First-principles data

Task: estimate the PBEsol result for the aluminum monovacancy on the mixed aluminum–ruthenium termination of CsCl-type RuAl(110) (bulk-terminated surface) (remark: the same calculation in r2SCAN missed its lab check on pure metals' adatoms; its lowest form is Ru vacancy plus Ru on Al's site; uses lower magnetic states in which it wasn't relaxed).
Answer: Em (∥ [001]) 1.49 eV, Ea of diffusion ∥ [001], formation energy included, stoichiometric crystal at 300 °C 2.98 eV, saddle-point energy for hopping along [001], referenced to the unreconstructed defect 0.69 eV, migration energy Em for motion across [001] 1.58 eV, total activation energy of diffusion (E_form + E_mig), direction perpendicular to [001], stoichiometric crystal at 300 °C 3.07 eV and transition-state energy relative to the unreconstructed defect for migration perpendicular to [001] 0.78 eV

Task: estimate the PBEsol result for diffusion of Co-site Ti via Co vacancies in hcp Co (space group P6_3/mmc, hexagonal) (path: the lowest for long-range travel).
Answer: Em 1.18 eV

Task: estimate the RPBE result for diffusion of the Si vacancy along the coincidence interface of tetragonal MoSi2(110) with Ti(0001) (4:9 surface unit cells, twist angle 0.1°, in-plane strain in Ti of 2.8% and 2.5%) (remark: the same calculation in r2SCAN missed its lab check; an idealized interface).
Answer: activation energy for migration along [-111] 1.99 eV, migration barrier in the plane, perpendicular to [-111] 1.99 eV, minimum migration barrier over directions, relative to the bulk value 1.46 eV and migration barrier in the easiest direction minus the bulk's, plus the segregation energy -0.16 eV

Task: estimate the r2SCAN result for interstitial W in W5Si3 (space group I4/mcm) (remark: this method missed its lab check on diffusion in compounds; its lowest form is W on Si's site plus Si interstitial; a lower path may exist).
Answer: migration barrier perpendicular to the c axis 2.00 eV, Q⊥c (formation plus migration), stoichiometric crystal at 300 °C 7.26 eV, activation energy for basal migration, measured from the lowest-lying metastable configuration on the path 1.82 eV, saddle-point energy relative to the unreconstructed defect, in the basal plane 1.27 eV, c-axis migration barrier 2.39 eV and c-axis diffusion activation energy Q, E_f + Em, stoichiometric composition at 300 °C 7.65 eV

Q: What does HSE06 on r2SCAN geometries give for Co migration by the vacancy mechanism in TiB2 (space group P6/mmm) (on Ti's site, paired with a vacancy of Ti) (remark: not checked against measurements; a hybrid on so coarse a k-mesh is unreliable in a metal; activation energies built on it missed their lab check)?
A: The migration energy in the (001) plane is 5.13 eV.

Task: estimate the r2SCAN result for diffusion of the Si self-interstitial along the (101) twin boundary in MnP-type NiSi (remark: not checked against measurements).
Answer: activation energy for migration along [-101] 0.23 eV

Q: What does DD-PBE0 give for diffusion of the interstitial H along the Σ5 (210)[001] symmetric tilt grain boundary in diamond-cubic Si (charge +1) (remark: not checked against measurements; no finite-size charge correction)?
A: The activation energy for migration along [001] is 0.62 eV, the activation energy for migration along [1-20] is 0.72 eV and the minimum migration barrier over directions, relative to the bulk value is 0.16 eV.

Q: What does DD-r2SCAN give for Al hopping between interstitial positions in diamond (C) (path: the lowest for long-range travel, charge +1)?
A: The Em is 0.61 eV.